{"formula": "Fe adatom on free-standing 1L 1H-WSe2 with a V_W + 3V_Se defect complex of adjacent sites, cut from the upper face", "xc": "RPBE on r2SCAN+rVV10 geometries", "remark": "the same calculation in r2SCAN+rVV10 missed its lab check; the top is a crossing of two electronic states", "transition-state energy for penetration relative to the free atom [eV]": -4.46, "ΔETS for passing through the sheet (ref. adatom on pristine sheet) [eV]": -3.63}